ωB97M-V//r2SCAN+rVV10 predicts that the ligand transfer F* + TiCl4 → Cl* + TiFCl3, which hands Cl to the added Zr atom (originally bonded to 6 F; already with 2 Cl in place of as many F) on β-ZrF₄(100) slab with one ZrF₄ unit added (1.54 nm² slab cell) (remark: r2SCAN+rVV10 missed its lab check on barriers; no saddle was found; other bonds change too) has a barrier height measured from the adsorbed state of 1.07 eV and an Ea,overall (largest rise from any state to a later one, incl. desorption) of 1.07 eV.

G₀W₀@r2SCAN + r2SCAN relaxation energies gives Ru substituting for Al in Al₈SbAs₇ [F-43m] (site 16e of an ordered alloy, neighbours 3×As and 1×Sb, ⟨d⟩ = 2.49 Å) (remark: less sure for a partly filled d or f shell; not converged with the cell's size; not checked against measurements) a (+/0) charge transition level above the VBM of 1.04 eV.

r2SCAN+rVV10 predicts that diamond(111), with one H on each top C atom, after adsorbing 13.7 H per nm² (0.88 nm² slab cell) (remark: a rebuilt layer, which a real surface needn't reach; from a provisional projection) has a H-C ICOHP (avg.), added H attached to 1 C of -8.27 eV and a ⟨ICOBI⟩(H–C), added H, CN_C = 1 of 0.91.

r2SCAN molecular dynamics gives one impact of a neutral 50 eV Ar atom on bare Si0.5Ge0.5(100), with buckled dimers (p(2×2)) (incident along the normal, on a line that passes 0.68 Å from Ge 4.4 Å below the top and 1.25 Å from Si 5.8 Å below the top, slab at 0 K, depths below the host's highest atom, negative above it) (remark: the slab is thin for this impact; one trajectory, not a mean) a projectile depth at 536.8 fs of 4.12 Å.